First-principles data

Formula  System  Functional  Remark  Average initial-state O 1s core-level binding energy shift relative to the same atoms in the defect-free structure [eV]
amorphous GaZnO_x (Ga/Zn = 1/1)  10 non-hydroxyl O atoms (those within 4 Å of the defect) at interstitial H (charge -1; as a hydroxyl; nearest metals Zn at 2.4 Å, Zn at 2.5 Å, Ga at 2.6 Å, Ga at 2.8 Å and Zn at 3.0 Å)  r²SCAN  not checked against measurements; a learned potential made the glass; metals trap two of the electrons; includes a lasting rearrangement of the glass; without the cell's charged background, about 0.2 eV higher per unit of positive charge  -0.20
amorphous In-Ga oxide (In:Ga = 2:1)  14 non-hydroxyl O atoms (those within 4 Å of the defect) at interstitial H (charge +1; as a hydroxyl; nearest metals In at 2.5 Å, Ga at 2.6 Å, In at 2.6 Å, Ga at 2.8 Å and In at 2.8 Å)  r²SCAN  not checked against measurements; a learned potential made the glass; without the cell's charged background, about 0.2 eV higher per unit of positive charge  0.12
amorphous Ga2O3  13 non-hydroxyl O atoms (those within 4 Å of the defect) at interstitial H (charge -1; as a hydroxyl; nearest metals Ga at 2.4 Å, Ga at 2.4 Å, Ga at 2.6 Å, Ga at 2.6 Å and Ga at 2.6 Å)  r²SCAN  not checked against measurements; a learned potential made the glass; metals trap two of the electrons; includes a lasting rearrangement of the glass; without the cell's charged background, about 0.2 eV higher per unit of positive charge  -0.09
a-InGaZnO (In:Ga:Zn = 1:4:1)  14 O atoms (those within 4 Å of the defect) at an O vacancy (charge +2; the missing O was bonded to 3 Ga; nearest metals Ga at 2.4 Å, Ga at 2.7 Å, Ga at 2.9 Å, Ga at 3.3 Å and Ga at 3.5 Å)  r²SCAN  not checked against measurements; a learned potential made the glass; without the cell's charged background, about 0.2 eV higher per unit of positive charge  0.08
amorphous In-Zn oxide (In:Zn = 1:3)  13 non-hydroxyl O atoms (those within 4 Å of the defect) at two interstitial H from a split H2 (charge 0; as one H on metal and a hydroxyl; the metals nearest to either H are Zn at 1.6 Å, Zn at 2.3 Å, Zn at 2.4 Å, Zn at 2.4 Å and Zn at 2.6 Å)  r²SCAN  not checked against measurements; a learned potential made the glass  -0.05
amorphous InGaO_x (In/Ga = 3/1)  13 O atoms (those within 4 Å of the defect) at an O vacancy holding one H (charge +1; as H on metal; the missing O was bonded to 4 In; nearest metals In at 2.2 Å, In at 2.3 Å, In at 2.3 Å, In at 2.4 Å and In at 3.6 Å)  r²SCAN  not checked against measurements; a learned potential made the glass; without the cell's charged background, about 0.2 eV higher per unit of positive charge  0.02
amorphous GaZnO_x (Ga/Zn = 2/1)  13 non-hydroxyl O atoms (those within 4 Å of the defect) at interstitial H (charge -1; as a hydroxyl; nearest metals Ga at 2.4 Å, Zn at 2.5 Å, Zn at 2.7 Å, Ga at 3.2 Å and Ga at 3.2 Å)  r²SCAN  not checked against measurements; a learned potential made the glass; metals trap two of the electrons; without the cell's charged background, about 0.2 eV higher per unit of positive charge  -0.18
a-InGaZnO (In:Ga:Zn = 2:1:2)  9 O atoms (those within 4 Å of the defect) at an O vacancy (charge 0; the missing O was bonded to 1 In and 3 Zn; nearest metals Zn at 1.5 Å, In at 1.9 Å, Zn at 2.3 Å, Zn at 2.5 Å and Zn at 3.7 Å)  r²SCAN  not checked against measurements; a learned potential made the glass  -0.09